First-principles data

[r²SCAN] CeTmRu [#62]: D_calc = 9.33 g/cm^3, energy relative to competing phases = -46 meV atom⁻¹, total density of states (TDOS) at EF = 1.10 per eV per atom
[r2SCAN+rVV10] Bi7RuSb24S48 [Cm]: D_calc = 5.05 g/cm^3, energy relative to competing phases = 69 meV atom⁻¹, cohesive energy Ec = 3.28 eV/atom, total density of states (TDOS) at EF = 0.00 per eV per atom
[r²SCAN] Ta4Ni9Cu3 [Pmm2]: D_calc = 12.24 g/cm^3, energy relative to competing phases = 24 meV atom⁻¹, cohesive energy Ec = 5.58 eV/atom, total density of states (TDOS) at EF = 0.45 per eV per atom
[r²SCAN] Mg₅Ag₄ [#139]: D_calc = 5.52 g/cm^3, energy relative to competing phases = 3 meV atom⁻¹, cohesive energy Ec = 2.42 eV/atom, total density of states (TDOS) at EF = 0.27 per eV per atom
[r²SCAN] monoclinic GeP [#12]: D_calc = 3.77 g/cm^3, energy relative to competing phases = -13 meV atom⁻¹, cohesive energy Ec = 3.66 eV/atom [observed: GeP (tetragonal high-pressure phase (distorted NaCl), quenched, I4mm): density = 4.9 g/cm³ (X-ray density)]
[r2SCAN+rVV10] Mg₃Hg₂Se₅ [#5]: D_calc = 5.32 g/cm^3, energy relative to competing phases = 34 meV atom⁻¹, cohesive energy Ec = 3.00 eV/atom
[r2SCAN+rVV10] Zr8C3N2 [C2/m]: D_calc = 6.52 g/cm^3, energy relative to competing phases = 28 meV atom⁻¹, cohesive energy Ec = 7.37 eV/atom, total density of states (TDOS) at EF = 0.36 per eV per atom
[r2SCAN+rVV10] Ag2CdSiTe3Se [Cm]: D_calc = 5.77 g/cm^3, energy relative to competing phases = 41 meV atom⁻¹, cohesive energy Ec = 3.07 eV/atom
[r2SCAN+rVV10] CdZn₄Te₄Se [#44]: D_calc = 5.69 g/cm^3, energy relative to competing phases = 13 meV atom⁻¹, cohesive energy Ec = 2.65 eV/atom
[r²SCAN] CaTi₅O₁₁ [#62]: D_calc = 3.75 g/cm^3, energy relative to competing phases = 1 meV atom⁻¹, cohesive energy Ec = 6.70 eV/atom
[r²SCAN] BeCdGe₂Sb₄ [#82]: D_calc = 5.51 g/cm^3, energy relative to competing phases = 49 meV atom⁻¹, cohesive energy Ec = 2.83 eV/atom
[r2SCAN+rVV10] Mg4CdSe5 [R3m]: D_calc = 3.79 g/cm^3, energy relative to competing phases = 21 meV atom⁻¹, cohesive energy Ec = 3.51 eV/atom
[r²SCAN] 4H-BaRuO₃ [#194]: D_calc = 6.97 g/cm^3, energy relative to competing phases = -29 meV atom⁻¹, cohesive energy Ec = 5.42 eV/atom, total density of states (TDOS) at EF = 0.33 per eV per atom
[r²SCAN] BaZr₆₃ [#229], treated as non-magnetic: D_calc = 6.52 g/cm^3, cohesive energy Ec = 5.48 eV/atom, total density of states (TDOS) at EF = 1.72 per eV per atom
[r²SCAN] CuAu-I-type MnPt: D_calc = 14.11 g/cm^3, energy relative to competing phases = -173 meV atom⁻¹, cohesive energy Ec = 5.21 eV/atom, total density of states (TDOS) at EF = 0.09 per eV per atom
[r2SCAN+rVV10] Sr2CeTi2O7 [I4/mmm]: D_calc = 5.64 g/cm^3, energy relative to competing phases = 16 meV atom⁻¹, cohesive energy Ec = 6.63 eV/atom, total density of states (TDOS) at EF = 0.50 per eV per atom